Relaxed structures from a DFT study of the aqueous cleavage of the Si-O bond of Si(NH2)(OH)2-OSiH3 (a cluster model of silicon oxynitride) by water (helped by NH3); 3 further explicit waters

They can include metastable forms and fragments. Learned potentials proposed many of the starting structures.

The reactants' complex (18 H, 2 N, 7 O and 2 Si atoms, singlet), relaxed in B3LYP-D4 in a continuum of water:
29
pbc="F F F"
N -0.502 -1.416 1.322
Si -1.237 -0.865 -0.158
O -2.377 0.252 0.277
O -0.12 -0.339 -1.163
O -2.162 -2.07 -0.826
Si -2.225 -3.017 -2.164
O 2.361 -1.038 -0.705
N 0.599 2.205 -0.856
O -1.165 2.453 1.454
O 0.723 0.839 2.5
O 2.846 1.226 0.693
H -1.14 -1.797 2.022
H 0.271 -2.075 1.209
H -2.037 1.066 0.716
H 0.286 1.19 -1.054
H -3.356 -3.962 -2.006
H -2.441 -2.2 -3.385
H -0.966 -3.789 -2.327
H 1.4 -0.808 -0.922
H 2.808 -1.117 -1.56
H 1.533 2.166 -0.417
H 0.631 2.764 -1.712
H 1.52 0.997 1.947
H -0.063 2.622 -0.182
H -1.613 3.029 2.09
H 0.316 0.012 2.117
H -0.469 1.953 1.964
H 3.773 1.345 0.947
H 2.806 0.374 0.18

The products' complex (18 H, 2 N, 7 O and 2 Si atoms, singlet), relaxed in B3LYP-D4 in a continuum of water:
29
pbc="F F F"
N 1.336 0.772 -2.505
Si -0.167 0.017 -2.105
O -0.997 -0.55 -3.419
O 0.067 -1.325 -1.225
O 0.205 -1.19 1.342
Si 1.244 -2.108 2.173
O -1.001 1.191 -1.324
N 0.419 1.474 1.253
O -2.406 -1.254 1.627
O 2.845 1.552 -0.248
O -3.329 0.451 -0.259
H 1.992 0.19 -3.029
H 1.265 1.674 -2.982
H -1.139 0.059 -4.158
H 0.152 -1.269 -0.211
H 2.011 -3.038 1.289
H 2.255 -1.287 2.908
H 0.561 -2.957 3.197
H -1.902 0.957 -0.96
H -0.252 1.741 0.518
H 1.375 1.65 0.884
H 0.319 0.421 1.41
H 0.249 2.006 2.111
H -1.401 -1.245 1.567
H -2.611 -0.995 2.538
H 3.404 0.802 0.006
H 2.344 1.238 -1.05
H -3.034 -0.151 0.478
H -3.805 1.175 0.176

An intermediate (18 H, 2 N, 7 O and 2 Si atoms, singlet), relaxed in B3LYP-D4 in a continuum of water:
29
pbc="F F F"
N 1.209 1.458 1.992
Si 0.728 0.94 0.106
O -0.595 1.955 0.368
O 2.167 1.592 -0.442
O 0.208 0.534 -1.499
Si 0.94 0.428 -2.957
O -2.737 0.409 1.462
N 0.236 -2.684 -0.976
O 0.711 -0.615 0.689
O -0.979 -1.397 2.667
O -2.473 -0.428 -1.284
H 0.466 1.178 2.639
H 1.336 2.467 2.116
H 0.924 -2.785 -1.726
H -1.55 -0.128 -1.42
H -0.024 -0.194 -3.899
H 2.161 -0.419 -2.909
H 1.318 1.763 -3.49
H -2.227 -0.265 1.968
H -2.052 1.066 1.222
H -0.673 -2.557 -1.426
H -1.105 2.103 -0.442
H 0.202 -3.581 -0.487
H 2.801 1.947 0.195
H 0.535 -1.362 0.021
H -0.646 -1.095 3.525
H -0.292 -1.119 2.009
H -2.652 -0.213 -0.344
H 2.065 1.002 2.322

An intermediate (18 H, 2 N, 7 O and 2 Si atoms, singlet), relaxed in B3LYP-D4 in a continuum of water:
29
pbc="F F F"
N 1.499 0.697 2.3
Si 1.044 -0.05 0.421
O -0.475 0.482 0.63
O 2.224 0.971 -0.21
O 0.803 -0.8 -1.154
Si 1.453 -0.551 -2.63
O -2.184 -1.381 1.451
N -2.015 0.607 -1.42
O 1.522 -1.504 1.131
O -1.139 2.773 1.752
O -1.343 -2.584 -0.986
H 0.901 0.237 2.991
H 1.311 1.7 2.382
H -2.129 -0.34 -1.795
H -0.557 -2.003 -1.095
H 1.192 0.822 -3.139
H 0.814 -1.511 -3.569
H 2.921 -0.788 -2.662
H -1.836 -1.825 2.238
H -1.516 -0.666 1.234
H -1.646 1.214 -2.158
H -1.312 0.567 -0.539
H -2.932 0.962 -1.135
H 2.658 1.596 0.385
H 1.498 -2.238 0.5
H -0.858 1.908 1.325
H -0.642 3.455 1.278
H -1.718 -2.291 -0.127
H 2.466 0.542 2.6
